α-AlF3(01-12) at its sixfold site, ligand transfer F* + HCl → Cl* + HF, which hands Cl to a top Al atom (originally bonded to 6 F), 1.92 nm² cell; r²SCAN+rVV10; new Cl–Al bond length in the product 2.14 Å